First-principles data

[r2SCAN] ScZrPSe in No. 160: main component V_zz of the EFG tensor at Sc = 0.05 ×10²¹ V/m², EFG asymmetry parameter η at the Sc site = 0.00, Sc NQCC (absolute value) = 0.260 MHz, highest zero-field quadrupole resonance frequency of the Sc nuclei = 0.056 MHz, main component V_zz of the EFG tensor at Zr = 0.22 ×10²¹ V/m², EFG asymmetry parameter η at the Zr site = 0.00
[r2SCAN] Pa2O4S in No. 166: main component V_zz of the EFG tensor at Pa = 45.9 ×10²¹ V/m², EFG asymmetry parameter η at the Pa site = 0.00, main component V_zz of the EFG tensor at S = 2.05 ×10²¹ V/m², EFG asymmetry parameter η at the S site = 0.00, S NQCC (absolute value) = 3.45 MHz, highest zero-field quadrupole resonance frequency of the S nuclei = 1.72 MHz